Computed values

Task: estimate the DFT-r2SCAN result for a thin (11-20)-oriented layer of FePtO₂ (~8 Å thick, indexed on the ordered crystal's axes, outermost Fe replaced by Co) (remark: doubtful: the cells may be in different spin or electronic states, so their differences needn't come from the stated change).
Answer: WF 4.6 eV

Q: What does v2-sregTM give for the (110) surface of GaGe2Sb (I-42d) (10.4 Å film)?
A: The WF is 4.5 eV.

Task: estimate the GAM result for Ga₃NiBa(100) surface (I4mm) (film thickness 8.8 Å).
Answer: WF 3.3 eV

Task: estimate the DFT-r2SCAN result for a thin (110)-oriented layer of Al₃Cu₄W (≈8 Å thick, Al → Ta substitution at the outermost Al sites).
Answer: WF 4.2 eV